The band of the Si-O stretch of OH bonded to Si (mixed with the motion of the slab's own bonds; 4 modes per cell) at the reacting site before the step O-H* + SiMe3(NC4H8) → O-SiMe2(NC4H8)* + CH4 on a-SiO2 surface at a coverage of 4.1 OH/nm² (supercell cross-section 1.5 nm²) was studied in DFT (PBEsol) (remark: one small patch, and a learned potential made the glass), where its mean length of the stretching bonds equals 1.628 Å.